Computed values

H₂PbFe₂As₂O₁₀ (No. 12), -2% equibiaxial strain in (100) by PBE → maximum first-shell bond length around arsenic 1.769 Å, out-of-plane strain normal to (100) 1.514 %
Na₃Li₃P₂ (No. 156) by revPBE → harmonic mean of the directional hole effective masses 0.508 m₀
SrMgSe₂ (No. 166), +0.75% equibiaxial strain in (0001) by PBEsol+D3 → E_strain 1.017 meV per atom, average in-plane stress (σxx + σyy)/2 (tensile > 0) 0.750 GPa
Nb₂AsP (No. 7), at 3 GPa by PBE → length of lattice vector a 4.799 Å, lattice parameter b 4.798 Å, c-axis lattice parameter 6.228 Å, mass per unit volume 7.320 g/cm³, average nearest-neighbour interatomic distance 2.553 Å, shortest As–neighbor distance in the first coordination shell 2.570 Å